{"formula": "Cd5HgSe5Te", "sg": "P3m1, #156", "xc": "PBEsol", "unit cell dimension a [angstrom]": 4.360, "c-axis length [angstrom]": 21.40}
{"formula": "ordered Mg0.5Zn0.5Cl2", "sg": "C2/m, #12", "xc": "PBE+D3(BJ)", "atomic volume [Å^3/atom]": 21.6}
{"formula": "AuCuSn2", "sg": "P-6m2", "xc": "MACE-MPA-0 (machine-learned potential)", "lowest Γ-point phonon frequency excluding acoustic modes (imaginary reported as negative) [cm-1]": 40.79}
{"formula": "CaBe2Ge2", "sg": "P4/nmm", "xc": "PBEsol+SOC", "electronic density of states near the Fermi level (within about 0.4 eV) [states/eV per atom]": 0.161}